Computed values

When FrBa2Zn2F9 [R3m] is calculated with r2SCAN shifted to the HSE06 gap+SOC, the absorption threshold for vertical transitions at α = 1 μm⁻¹ is 7.45 eV, the calculated absorption onset energy minus bandgap is 0.50 eV, the absorption threshold for vertical transitions at α = 10 μm⁻¹ is 8.73 eV, the absorption coefficient at 589 nm from direct transitions is 0.00 per μm and the ideal solar cell efficiency for a 0.5 μm thick absorber with direct absorption only is 0.0 %.
We ran r2SCAN+rVV10 shifted to the HSE06 gap on LaBr2Cl [P2_1/m] and found that its absorption threshold for vertical transitions at α = 1 μm⁻¹ is 4.93 eV, its calculated absorption onset energy minus bandgap is 0.11 eV, its absorption threshold for vertical transitions at α = 10 μm⁻¹ is 5.07 eV, its absorption coefficient at 589 nm from direct transitions is 0.00 per μm and its ideal solar cell efficiency for a 0.5 μm thick absorber with direct absorption only is 0.0 %.
When Sr2I3Br [C2/m] is calculated with r2SCAN+rVV10 shifted to the HSE06 gap, the absorption threshold for vertical transitions at α = 1 μm⁻¹ is 4.97 eV, the calculated absorption onset energy minus bandgap is 0.13 eV, the absorption threshold for vertical transitions at α = 10 μm⁻¹ is 5.44 eV, the absorption coefficient at 589 nm from direct transitions is 0.00 per μm and the ideal solar cell efficiency for a 0.5 μm thick absorber with direct absorption only is 0.0 %.
We ran r2SCAN+rVV10 shifted to the HSE06 gap on K4SrCl6 [R-3c] and found that its absorption threshold for vertical transitions at α = 1 μm⁻¹ is 6.51 eV, its calculated absorption onset energy minus bandgap is 0.06 eV, its absorption threshold for vertical transitions at α = 10 μm⁻¹ is 7.34 eV, its absorption coefficient at 589 nm from direct transitions is 0.00 per μm and its ideal solar cell efficiency for a 0.5 μm thick absorber with direct absorption only is 0.0 %.